With DFT-PBEsol, we obtain for Ta on the Si site at the (114)[1-10] symmetric tilt grain boundary in C11b WSi<sub>2</sub> (A = 0.82 nm² per solute) (remark: not checked against measurements) a segregation energy at the most stable site, relative to a substitutional site in bulk WSi<sub>2</sub> (negative = favorable segregation) of -2.05 eV.